Computed values

crystal, symmetry, theory, result
CDW phase of 1T-TiSe2, -, r2SCAN+rVV10, states at the Fermi level per eV per atom of its element (Ti 3d) 0.14; states at the Fermi level per eV per atom of its element (Se 4p) 0.050
MnCoSn4, I4/m, r2SCAN, states at the Fermi level per eV per atom of its element (Mn 3d) 0.23; states at the Fermi level per eV per atom of its element (Co 3d) 0.24; states at the Fermi level per eV per atom of its element (Sn 5s) 0.042; states at the Fermi level per eV per atom of its element (Sn 5p) 0.14
Au8Ag3Sr, "R3m, rhombohedral", r2SCAN, states at the Fermi level per eV per atom of its element (Sr 4d) 0.27; states at the Fermi level per eV per atom of its element (Ag 4d) 0.021; states at the Fermi level per eV per atom of its element (Au 5d) 0.062
AgTeSe3, "C2/m, monoclinic", r2SCAN+rVV10, states at the Fermi level per eV per atom of its element (Ag 4d) 0.084; states at the Fermi level per eV per atom of its element (Te 5s) 0.017; states at the Fermi level per eV per atom of its element (Te 5p) 0.21; states at the Fermi level per eV per atom of its element (Se 4p) 0.30
Rh5BaP2, "Immm, orthorhombic", r2SCAN, states at the Fermi level per eV per atom of its element (Ba 5d) 0.11; states at the Fermi level per eV per atom of its element (Rh 4d) 0.42; states at the Fermi level per eV per atom of its element (P 3p) 0.17
Mg4PdSn2, Cmmm, r2SCAN, states at the Fermi level per eV per atom of its element (Pd 4d) 0.18; states at the Fermi level per eV per atom of its element (Sn 5s) 0.039; states at the Fermi level per eV per atom of its element (Sn 5p) 0.61
In2Ca, "P63/mmc, hexagonal", r2SCAN, states at the Fermi level per eV per atom of its element (Ca 3d) 0.13; states at the Fermi level per eV per atom of its element (In 5s) 0.020; states at the Fermi level per eV per atom of its element (In 5p) 0.078
ZnRh3Ni4, "I4/mmm, tetragonal", r2SCAN, states at the Fermi level per eV per atom of its element (Ni 3d) 0.80; states at the Fermi level per eV per atom of its element (Rh 4d) 0.91; states at the Fermi level per eV per atom of its element (Zn 3d) 0.033
Y2Ni2Al, Immm, r2SCAN, states at the Fermi level per eV per atom of its element (Y 4d) 0.53; states at the Fermi level per eV per atom of its element (Ni 3d) 0.45; states at the Fermi level per eV per atom of its element (Al 3p) 0.63
In2Pd9Nb, "P4/mmm, tetragonal", r2SCAN, states at the Fermi level per eV per atom of its element (Nb 4d) 0.40; states at the Fermi level per eV per atom of its element (Pd 4d) 0.17; states at the Fermi level per eV per atom of its element (In 5s) 0.076; states at the Fermi level per eV per atom of its element (In 5p) 0.13
Al6AuPdBa2, "R-3m, rhombohedral", r2SCAN, states at the Fermi level per eV per atom of its element (Ba 5d) 0.27; states at the Fermi level per eV per atom of its element (Pd 4d) 0.081; states at the Fermi level per eV per atom of its element (Au 5d) 0.083; states at the Fermi level per eV per atom of its element (Al 3p) 0.18
RuLa3Sb, "Pnma, orthorhombic", r2SCAN+rVV10, states at the Fermi level per eV per atom of its element (La 5d) 0.73; states at the Fermi level per eV per atom of its element (La 4f) 0.059; states at the Fermi level per eV per atom of its element (Ru 4d) 0.18; states at the Fermi level per eV per atom of its element (Sb 5s) 0.016; states at the Fermi level per eV per atom of its element (Sb 5p) 0.12
SnGaCaSr, "Amm2, orthorhombic", r2SCAN, states at the Fermi level per eV per atom of its element (Sr 4d) 0.28; states at the Fermi level per eV per atom of its element (Ca 3d) 0.21; states at the Fermi level per eV per atom of its element (Ga 4s) 0.010; states at the Fermi level per eV per atom of its element (Ga 4p) 0.43; states at the Fermi level per eV per atom of its element (Sn 5s) 0.002; states at the Fermi level per eV per atom of its element (Sn 5p) 0.16
Pt3Pd3Ge2, "Pmmm, orthorhombic", r2SCAN, states at the Fermi level per eV per atom of its element (Pd 4d) 0.34; states at the Fermi level per eV per atom of its element (Pt 5d) 0.36; states at the Fermi level per eV per atom of its element (Ge 4s) 0.011; states at the Fermi level per eV per atom of its element (Ge 4p) 0.087
Fe7CoSr8O24, "Pm-3m, cubic", r2SCAN+U, states at the Fermi level per eV per atom of its element (Sr 4d) 0.002; states at the Fermi level per eV per atom of its element (Co 3d) 0.11; states at the Fermi level per eV per atom of its element (Fe 3d) 0.11; states at the Fermi level per eV per atom of its element (O 2p) 0.14
GaIr5Nb4, "Pmmm, orthorhombic", r2SCAN, states at the Fermi level per eV per atom of its element (Nb 4d) 0.92; states at the Fermi level per eV per atom of its element (Ir 5d) 0.40; states at the Fermi level per eV per atom of its element (Ga 4s) 0.023; states at the Fermi level per eV per atom of its element (Ga 4p) 0.22